We ran r²SCAN on F2MnNa2O4S (P-1, #2) (element: Na) and found that its calculated electronic band gap of the fully Na-deintercalated structure is 2.21 eV.